Calculated properties

Cl-doped Σ9 (221)[1-10] symmetric tilt grain boundary in bcc W, one solute atom per 0.90 nm² by DFT-r2SCAN (remark: not checked against measurements) => energy change on moving the solute from a substitutional site in bulk W to the free-surface site where cleavage leaves it -7.26 eV